Calculated properties

Task: estimate the transition-state theory on rev-vdW-DF2//r2SCAN+rVV10 (no better than guessing on published processes) result for the initial uptake of RuO4 after the inhibitor acetylacetone (enol) (100 Pa; a layer with a one-molecule gap in each cell wherever it stays) on adsorbate-free TiN(100) paired with non-crystalline SiO2 bearing 4.1 OH per square nanometre (P_prec = 10 Pa) (remark: this method missed its lab check on sticking probabilities; first steps on ideal surfaces, not a film's selectivity; one patch of a glass that a learned potential made; the limits are for a further step that takes 1 s or no time; the slab has a lower form; this approach missed its lab check on selectivity; uptake on TiN(100) is rough).
Answer: lower limit of log10 of the uptake rate on TiN(100) over that on SiO2 (150 °C) 12.2, lower limit of log10 of the uptake rate on TiN(100) over that on SiO2 (250 °C) 10.7, lower limit of log10 of the uptake rate on TiN(100) over that on SiO2 (350 °C) 9.6, upper limit of log10 of the uptake rate on TiN(100) over that on SiO2 (150 °C) 24.7, upper limit of log10 of the uptake rate on TiN(100) over that on SiO2 (250 °C) 23.1 and upper limit of log10 of the uptake rate on TiN(100) over that on SiO2 (350 °C) 21.9